| Compound | Symmetry | Case | Functional | Result |
|---|---|---|---|---|
| double perovskite strontium gallium tantalate | Fm-3m, #225 | +3% biaxial strain parallel to (110), zero out-of-plane strain | GGA-PBEsol | softest optical mode frequency at q = 0 (negative if unstable) -100.1 cm-1; average ε_∞ 4.597; polarization-averaged long-wavelength refractive index 2.144 |
| ScIn3N4 (scandium indium nitride) | P3m1, #156 | - | SevenNet-l3i5+D3(BJ) (machine-learned potential) | softest optical mode frequency at q = 0 (negative if unstable) 62.58 cm-1 |
| SnSiO4 | Cmmm, #65 | +2.4% biaxial strain parallel to (001), zero out-of-plane strain | GGA-PBE | softest optical mode frequency at q = 0 (negative if unstable) 160.1 cm-1 |
| Cd2AsCl | P3m1, #156 | +2.4% biaxial strain parallel to (0001), zero out-of-plane strain | GGA-PBE | softest optical mode frequency at q = 0 (negative if unstable) 21.76 cm-1 |